Computed values

formula; symmetry; system; functional; mean electron mobility transverse to the applied stress at 300 K [cm² V⁻¹ s⁻¹]; hole mobility μh at 300 K (averaged over directions) [cm² V⁻¹ s⁻¹]; μp (∥ stress, 300 K) [cm² V⁻¹ s⁻¹]; average hole mobility perpendicular to the stress at 300 K [cm² V⁻¹ s⁻¹]; observed
GaAlN₂; R3m, rhombohedral; ε_[11-20] = -1%, uniaxial; PBEsol on HSE06 bands+SOC; 1422; 92.48; 203.9; 36.76; "Al0.5Ga0.5N (alloy, P63mc): electron mobility = 74 cm²/(V s) (film, 4.4e+18 carriers per cm³, n-type, Si-In co-doped); Al0.5Ga0.5N (alloy, wurtzite, P63mc): hole mobility = 2.7 cm²/(V s) (film, 2.2e+17 carriers per cm³, p-type, Mg-doped, on AlN/sapphire template)"